DFT results

At the transition-state theory on PBE0-D3(BJ) on r2SCAN+rVV10 geometries level, one HF molecule in carbon-bridged OSG (SiCOH) with bridging CH$_2$:O = 1:3 (model Si$_{32}$C$_{16}$O$_{48}$H$_{32}$) (remark: not checked against measurements; the glass is a bond-switching model; may hold only below about 10^2 Pa; uncertain by an order of magnitude or more; a real film may be far more permeable) shows a log10 of the permeability in mol/(m s Pa) (dilute gas, 25 °C, median over 5 cells) of -14.4.